Simulation summary

| crystal | symmetry | case | functional | remark | result |
|---|---|---|---|---|---|
| Ir8Cu2Al5Ga | Amm2 | - | r2SCAN meta-GGA | - | electronic density of states near the Fermi level (within about 0.4 eV) 0.358 states/eV per atom; alloy formation enthalpy from the I4/mmm parent compounds Ir₄CuGa₃ and Ir₄CuAl₃ 2.692 meV atom⁻¹ |
| La₂PtSi₂ | C2/m | (010) face, 4.3 Å thick | r2SCAN meta-GGA | - | electronic density of states near the Fermi level (within about 0.2 eV) 0.720 states/eV per atom |
| Ba₃Sr₂Ca | Cmmm | Oᵢ⁰, 24-atom supercell, elemental reference states | rMS-RPBEl | doubtful: it includes the strain energy of another functional's geometry | formation energy E_f -4.8 eV |
| In₂AlSb₃ | Imm2 | (010) face, 20.3 Å thick | PET-MAD-S 1.6 (machine-learned potential) | - | surface energy γ 0.5 J/m^2 |
| Ti4Mo5 | Fmmm | - | PET-OMat-S (machine-learned potential) | - | formation energy per atom -0.1 eV/atom |
| PtPd₁₂In₃ | P4/mmm | - | r2SCAN meta-GGA | - | electronic density of states near the Fermi level (within about 0.4 eV) 0.891 states/eV per atom |
| Pd2AuGa2 | P4/mbm | - | r2SCAN meta-GGA | - | unit-cell parameter a 7.165 Å; unit-cell edge length c 2.994 Å |
| ZrHf₃TaCo | Imm2 | - | DFT (PBEsol) | - | ρ 12.76 g/cm³; mean nearest-neighbour (NN) spacing 2.840 Å; unit-cell parameter a 4.410 Å; unit-cell edge length b 4.411 Å; unit-cell edge length c 23.18 Å; average distance between Hf and its 12 nearest neighbours 3.012 Å |
| Cd5SSe4 | Immm | (100) surface, 3.9 Å film | DFT-LDA | - | IP 5.7 eV |
| BaIr4Si4 | I4/m | - | vdW-DF3-opt2 | doubtful: it includes the strain energy of another functional's geometry | formation energy per atom -0.7 eV/atom |
| wolframite-type scandium tantalate | P2/c | (110) face, 7.3 Å thick | MACE-MPA-0 (machine-learned potential) | - | surface energy γ 1.2 J/m^2 |
| BaCaZn | P4/mmm | - | HSE06 hybrid DFT | - | electronic density of states near the Fermi level (within about 0.2 eV) 0.702 states/eV per atom |